Simulation summary

We ran r²SCAN on the (20-1) surface of MnBe2B2 (C2/m) and found that its work function Φ is 3.86 eV.